Calculated properties

Q: What does WC give for U2BiN2 [I4/mmm] ((001)-plane biaxial strain: +2.4%)?
A: The average DOS within approximately ±0.2 eV of the Fermi level is 1.752 states/eV per atom, the degree of spin polarisation around EF is 97.80 % and the highest spin moment of any atom is 1.387 μ_B.

Task: estimate the r²SCAN+rVV10 result for Br [Immm].
Answer: average DOS within approximately ±0.2 eV of the Fermi level 0.526 states/eV per atom, average electron speed at the Fermi level 8.683 10⁵ m/s and total energy with respect to the Cmce structure 121.4 meV/atom

Q: What does optB86b-vdW give for Sc3Au2Si4 [C2/m]?
A: The average DOS within approximately ±0.2 eV of the Fermi level is 0.426 states/eV per atom.

Q: What does r²SCAN give for Mn2NiMoO6 [R3] (remark: doubtful)?
A: The average DOS within approximately ±0.2 eV of the Fermi level is 0.487 states/eV per atom, the degree of spin polarisation around EF is -71.61 % and the highest spin moment of any atom is 3.553 μ_B.

Q: What does AM05 give for NiMgAs [F-43m] (fixed NiZnAs cell)?
A: The average DOS within approximately ±0.2 eV of the Fermi level is 0.486 states/eV per atom, the average electron speed at the Fermi level is 6.176 10⁵ m/s and the highest spin moment of any atom is 0.000 μ_B.

Task: estimate the HSE06 result for Co4Ga3Ge [R-3m] (fixed Co4Ga3Sn cell).
Answer: average DOS within approximately ±0.2 eV of the Fermi level 0.421 states/eV per atom, degree of spin polarisation around EF -42.74 % and highest spin moment of any atom 1.363 μ_B

Task: estimate the HSE06 result for LaC2 [Fm-3m] (fixed LaN2 cell).
Answer: average DOS within approximately ±0.2 eV of the Fermi level 0.680 states/eV per atom and average electron speed at the Fermi level 6.676 10⁵ m/s

Q: What does vdW-DF2 give for CrMo4Ni [P3m1]?
A: The average DOS within approximately ±0.2 eV of the Fermi level is 1.139 states/eV per atom, the degree of spin polarisation around EF is -9.20 % and the highest spin moment of any atom is 0.723 μ_B.

Q: What does LDA give for CGeSi3 [C2/m]?
A: The average DOS within approximately ±0.2 eV of the Fermi level is 0.101 states/eV per atom.

Q: What does SCAN give for MoW2C [Cmcm]?
A: The average DOS within approximately ±0.2 eV of the Fermi level is 0.517 states/eV per atom.

Q: What does HSE06 give for AuCu2GaS4 [I-42m] (+2% (001) biaxial strain, out-of-plane dimension fixed)?
A: The average DOS within approximately ±0.2 eV of the Fermi level is 0.517 states/eV per atom.

Task: estimate the r²SCAN result for Mn2Fe2Pt3 [Imm2] (remark: doubtful: it relaxed to a cell whose proportions differ from the given one's by over 8%).
Answer: average DOS within approximately ±0.2 eV of the Fermi level 0.563 states/eV per atom, degree of spin polarisation around EF -19.98 % and highest spin moment of any atom 3.889 μ_B